Task: estimate the r2SCAN result for the (011̄5) surface of Nd₂Ni₂S [#166].
Answer: adsorption energy of intact N₂ (r²SCAN) -0.80 eV

Q: What does r2SCAN give for the (010) surface of Ac₅RuS₄ [#12]?
A: The adsorption energy of intact N₂ (r²SCAN) is -1.05 eV.

Q: What does r2SCAN give for the (110) surface of HfCoAs [F-43m]?
A: The adsorption energy of intact N₂ (r²SCAN) is -1.53 eV.

Task: estimate the r2SCAN result for the (210) surface of Fe₂Ga [#62].
Answer: adsorption energy of intact N₂ (r²SCAN) -0.60 eV

Q: What does r2SCAN give for the (010) surface of ScGe [Cmcm]?
A: The adsorption energy of intact N₂ (r²SCAN) is -0.55 eV.

Q: What does r2SCAN give for the (010) surface of Y₃Ge₂Si [#63]?
A: The adsorption energy of intact N₂ (r²SCAN) is -0.93 eV.

Task: estimate the r2SCAN result for the (100) surface of Zr3Ru12AlC4 [P4/mmm].
Answer: adsorption energy of intact N₂ (r²SCAN) -2.15 eV

Task: estimate the r2SCAN result for the (011̄2) surface of Ti₃W₂C₄N [#166].
Answer: adsorption energy of intact N₂ (r²SCAN) -1.21 eV

Q: What does r2SCAN give for the (101̄0) surface of Y₃Ru₄Al₁₂ [#194]?
A: The adsorption energy of intact N₂ (r²SCAN) is -1.38 eV.

Task: estimate the r2SCAN result for the (110) surface of YRu₄Ge₂ [#136].
Answer: adsorption energy of intact N₂ (r²SCAN) -0.94 eV

Task: estimate the r2SCAN result for the (101) surface of Hf₂Ni₂Sn [#136].
Answer: adsorption energy of intact N₂ (r²SCAN) -1.18 eV